Simulation summary

According to HSE, La on the Al site in α-Al₂O₃ [R3̄c] (N↑ − N↓ equivalent to 1 μB at q = +1 and 0 μB at q = 0) (remark: such energies were too low in their lab check) has an Eem for electron capture at q = +1 (vertical, if radiative) of 5.67 eV and an optical ionization energy (vertical) for hole detrapping from charge +1 of 2.44 eV.

According to r²SCAN, the complex formed by Sc on the Hf site and an O vacancy defect in ordered Hf₀.₅Zr₀.₅O₂ [Pc] (on the O sublattice with 2 Hf and 1 Zr neighbours, average bond length 2.11 Å, total magnetization 0 μB for q = +1 and 1 μB for q = 0) (remark: such energies were too low in their lab check) has an Eem for electron capture at q = +1 (vertical, if radiative) of 0.23 eV and a vertical defect-to-conduction-band transition energy, initial charge 0 of 2.27 eV.